First-principles data

[r²SCAN with HSE06 band edges] alpha-PbO2-type MgF2, missing F atom, growth conditions most conducive to defect formation: energy of defect formation with the Fermi level at the gap centre = -0.79 eV
[r²SCAN+rVV10] BaCdS2 (Pnma), (001) surface, ending in S over Cd: mean in-plane tensile surface stress = -0.3 N/m
[r2SCAN] monoclinic Ba2Ni5Ge4 (001) surface (C2/m), outermost layer Ba, subsurface Ge: work function φ = 2.03 eV
[r²SCAN with HSE06 band edges] tetragonal Ag2MgSnS4 (I-4), interstitial H atom, growth conditions most conducive to defect formation (remark: further charges may be stable): E_form at the VBM (q = +1) = 0.19 eV, E_form at the VBM (q = -1) = 3.26 eV